Calculated properties

| formula | space group | functional | volume [Å³ per atom] |
|---|---|---|---|
| MoBr₂Cl | Cmc2₁, #36 | r2SCAN+rVV10 | 25 |
| LiCr₄O₂N₃ | R-3m, #166 | r²SCAN | 9 |